With DFT-r2SCAN, we obtain for an O atom (bonded to 2 In and 1 Ga; 2.53 Å from the defect) at an O vacancy (charge +2; the missing O was bonded to 3 In and 1 Zn; nearest metals Zn at 1.7 Å, In at 2.2 Å, In at 2.3 Å, Ga at 3.1 Å and Ga at 3.3 Å) in InGaZnO4 in the amorphous phase (remark: such values missed their lab check; a learned potential made the glass; includes a lasting rearrangement of the glass) a ¹⁷O quadrupolar coupling constant C_Q of 5.38 MHz and an EFG asymmetry parameter η of 0.72.